Hf3ZrSe8 [I-42m, no. 121] / DFT (LDA) / theoretical Eg 0.5 eV